Simulation summary

CuSiSb2 (space group P4/mmm), at 6 GPa | PBE | density of electronic states g(E) within roughly 0.2 eV on either side of the Fermi level: 0.473 states/eV per atom
CsTiBr₃ (space group P6₃/mmc, #194), +3% uniaxial strain along [1-100] | revPBE | density of electronic states g(E) within roughly 0.2 eV on either side of the Fermi level: 0.747 states/eV per atom | spin polarization around the Fermi energy: 81.02 % | largest local spin magnetic moment μ_spin: 1.383 Bohr magnetons